Computed values

r2SCAN+rVV10 run on Si(110):H with one Si–H bond per top-layer atom, reaction Si3H8 → SiH(SiH3)2* + H* (opening one of the surface's Si-Si bonds), cell footprint 1.25 nm² finished: length of the new Si-Si bond in the product = 2.37 Å, length of the new H-Si bond in the product = 1.49 Å